Calculated properties

| formula | space group | theory | remark | result |
|---|---|---|---|---|
| BaPt2InSn | P4/nmm | DFT (r2SCAN) | - | width of hyperbolic range 0.00 eV; mean interband ε2 from 800 to 2500 nm 38 |
| Ag2CuNpO6 | C2/m | r2SCAN+U | - | electrons per atom (filled shells, Ag 4d) 9.7; band centre from the Fermi level (filled shells, Ag 4d) -2.17 eV; electrons per atom (filled shells, Cu 3d) 9.1; band centre from the Fermi level (filled shells, Cu 3d) -4.27 eV; electrons per atom (filled shells, Np 6d) 1.8; band centre from the Fermi level (filled shells, Np 6d) -4.61 eV |
| ScZr2Zn | Cm | DFT (r2SCAN) | - | electrons per atom (filled shells, Sc 3d) 1.9; band centre from the Fermi level (filled shells, Sc 3d) -1.25 eV; electrons per atom (filled shells, Zr 4d) 3.3; band centre from the Fermi level (filled shells, Zr 4d) -1.33 eV; electrons per atom (filled shells, Zn 3d) 9.9; band centre from the Fermi level (filled shells, Zn 3d) -7.22 eV |
| V5GeSi2 | I4/mcm | DFT (r2SCAN) | - | interband ε2 (3 eV) 14; interband ε2 (5 eV) 8.1 |
| Rh5Cu2SiB2 | P4/mbm | DFT (r2SCAN) | - | permittivity at 633 nm (ε1) 1.4; permittivity at 633 nm (ε2) 17 |
| MgAu2 | C2/m | DFT (r2SCAN) | - | volume 17.4 Å³ per atom |
| MgAsS2Br | C2/m | r2SCAN+rVV10 | - | energy above hull 21 meV/atom; cohesive energy 3.42 eV/atom; density 3.67 g/cm³ |
| InTaI6 | C2/m | r2SCAN+rVV10 | - | volume 39.9 Å³ per atom |
| V4MoS8 | P63/mmc | DFT (r2SCAN) | metallic, and in good metals electrons carry most of the heat | bulk over shear modulus 1.20; longitudinal sound speed 6.20 km/s; transverse sound speed 3.89 km/s; mean sound speed 4.28 km/s; Debye temperature 500 K; minimum lattice thermal conductivity 1.2 W/(m K) |
| IrCu2Zn2 | C2/c | DFT (r2SCAN) | - | mean Bader basin volume (Ir) 18.8 Å³; mean Bader basin volume (Cu) 11.6 Å³; mean Bader basin volume (Zn) 11.2 Å³ |
| TlAg2InCl6 | R3 | r2SCAN+rVV10 | - | formation energy -1.08 eV per atom |
| Fe2Sb3As | Pm | DFT (r2SCAN) | - | bulk modulus 79 GPa |
| La3Ga8Al3 | Immm | DFT (r2SCAN) | - | formation energy -0.55 eV per atom |
| Sc2Pt2Zn | P4/mbm | DFT (r2SCAN) | - | interband ε2 (0.5 eV) 94; interband ε2 (0.75 eV) 55; interband ε2 (1 eV) 38; interband ε2 (1.25 eV) 28; interband ε2 (1.5 eV) 20; interband ε2 (2 eV) 17 |
| TlYSe2 | P63/mmc | r2SCAN+rVV10 | - | electron density of states mass 0.81 m_e; effective density of conduction states at 300 K 1.8e+19 per cm³; distance to the next conduction band 0.08 eV; hole mass 0.30 m_e; hole density of states mass 0.33 m_e; effective density of valence states at 300 K 4.7e+18 per cm³ |
| In2Ti2O7 | C2/m | DFT (r2SCAN) | - | shear modulus 45.8 GPa; Young's modulus 124 GPa; Poisson ratio 0.35; density 4.82 g/cm³; hydrostatic bulk modulus 138 GPa; universal anisotropy index 0.59 |
| AsSF | P2_1/m | r2SCAN + spin-orbit coupling | - | valence spin splitting 0.00 meV; valence spin splitting coefficient α 0.00 eV Å; conduction spin splitting 0.00 meV; conduction spin splitting coefficient α 0.00 eV Å |
| Ag4ZnGa3 | Immm | DFT (r2SCAN) | - | mean Bader basin volume (Ag) 17.8 Å³; mean Bader basin volume (Zn) 14.7 Å³; mean Bader basin volume (Ga) 16.6 Å³ |
| Mg2Ag4ZnGa2 | C2/m | DFT (r2SCAN) | - | volume 17.2 Å³ per atom |
| Rb2Sr2NpS6 | C2/m | hybrid DFT (HSE06) | - | computed band gap 1.74 eV |
| MnNi2 | I4_1/amd | DFT (r2SCAN) | - | interband ε2 (3 eV) 17; interband ε2 (5 eV) 7.3 |
| YRhInGa4 | P4/mmm | DFT (r2SCAN) | - | volume 18.9 Å³ per atom |
| RbK2TlCl4 | P2/m | r2SCAN+rVV10 shifted to the HSE06 gap | - | onset of direct absorption at 1 per μm 5.21 eV; computed onset above band gap 0.09 eV; onset of direct absorption at 10 per μm 5.49 eV; direct absorption at 589 nm 0.00 per μm; efficiency of an ideal solar cell 0.5 μm thick by direct absorption 0.0 % |
| CaMgAsBr | R-3m | hybrid DFT (HSE06) | - | computed least direct gap 3.28 eV; computed band gap with spin-orbit coupling 2.52 eV |
| EuMgNiH4 | P213 | DFT (r2SCAN) | - | electrons per atom (filled shells, H 1s) 1.3; band centre from the valence band top (filled shells, H 1s) -5.88 eV |
| TlMoF6 | C2/m | r2SCAN+U | - | effective density of valence states at 300 K 2.9e+20 per cm³; distance to the next valence band of its spin 1.73 eV; distance to the valence top of the other spin 1.51 eV |
| CaIr5Zn7 | Imm2 | DFT (r2SCAN) | metallic, and in good metals electrons carry most of the heat | bulk over shear modulus 2.50; longitudinal sound speed 4.41 km/s; transverse sound speed 2.25 km/s; mean sound speed 2.52 km/s; Debye temperature 300 K; minimum lattice thermal conductivity 0.79 W/(m K) |
| Ba5Bi2AsO | Cmc2_1 | r2SCAN+rVV10 | - | states at Fermi level with spin-orbit coupling 0.27 per eV per atom |
| CaLa2Ni4In2 | C2/m | DFT (r2SCAN) | - | field gradient Vzz (Ca) -2.88 ×10²¹ V/m²; field gradient's asymmetry (Ca) 0.20; quadrupole coupling size (Ca) 2.84 MHz; highest NQR line (Ca) 0.607 MHz; field gradient Vzz (La) 6.56 ×10²¹ V/m²; field gradient's asymmetry (La) 0.00 |
| Y2Ni2Ga | Immm | DFT (r2SCAN) | - | elastic constant (C11) 166 GPa; elastic constant (C12) 71.9 GPa; elastic constant (C13) 82.2 GPa; elastic constant (C22) 157 GPa; elastic constant (C23) 65.3 GPa; elastic constant (C33) 133 GPa |
| ZrTiSbP | P-3m1 | DFT (r2SCAN) | - | interband ε2 (3 eV) 19; interband ε2 (5 eV) 8.0 |
| Na5VO5 | Pbcm | DFT (r2SCAN) | - | gap slope with pressure -19.5 meV/GPa; computed gap slope with log volume 0.99 eV; computed least direct gap slope with log volume 0.93 eV; hydrostatic bulk modulus 50.7 GPa |